According to MACE-MPA-0 (machine-learned potential), Mo4Rh8Co3Ru (Cm, no. 8) has a ΔE_f of -0.2 eV atom⁻¹.
At the WC level, Sc2TiGe (Cmcm, no. 63) (lattice fixed to that of TiNb2Ge) shows a magnetic moment per atom of 0.6 μB per atom.
According to DFT-PBEsol, Rh4Ni2Pd3 (Immm, no. 71) has a mean atomic volume of 13 A^3/atom.
At the vdW-DF-C09 level, Mg2ScPd3 (P4/mmm) shows a calculated electronic band gap of 0.0 eV.
At the rVV10 level, BNH2 (P43212, no. 96) (pressure: 0.5 GPa) shows a conduction-band effective mass of 1.55 m₀.
According to DFT-r2SCAN, monoclinic LaTaO4 (P21/c) has a ΔE_f of -3.6 eV atom⁻¹.
At the DFT-r2SCAN level, B3 beryllium telluride (uniaxially strained by -2.4% along [110]) shows a conduction-band effective mass of 0.36 m₀.
At the MACE-MPA-0 (machine-learned potential) level, IrPb2 (Fm-3m, no. 225) shows an isotropic shear modulus μ (Hill approximation) of 28.51 GPa, an E_Hill of 76.95 GPa, an elastic stiffness constant C11 of 138.2 GPa, an elastic stiffness constant C12 of 58.83 GPa, an elastic stiffness constant C44 of 22.79 GPa and a Poisson's ratio from the Hill-averaged bulk and shear moduli of 0.350.
At the PET-OMat-S (machine-learned potential) level, IrPd5 (C2/m, no. 12) shows a ΔE_f of 0.1 eV atom⁻¹.
At the rVV10 level, C16H22Br6F2N2Si (P-1, no. 2) (remark: doubtful) shows an orientationally averaged effective hole mass (harmonic average) of 6.767 m₀.
According to DFT-r2SCAN, a 2D sheet of Hf3S4Se2 has an orientationally averaged effective hole mass (harmonic average) of 0.213 m₀.
According to DFT-r2SCAN, La6Zn4CdSi (Cmmm, no. 65) has a bulk modulus B_0 of 51 GPa.